According to r2SCAN+rVV10, the reaction O-SiH2(NEt2)* + H2O → O-SiH2(OH)* + HNEt2 (co-reactant's ligand exchange; following O-H* + SiH2(NEt2)2 → O-SiH2(NEt2)* + HNEt2; the grafted Si is bonded to one O of the surface) on amorphous SiO2 with 4.1 OH per nm² (1.45 nm² cell) (remark: one patch of a glass that a learned potential made) has a Si-O internuclear distance across the new bond in the optimized product structure of 1.66 Å.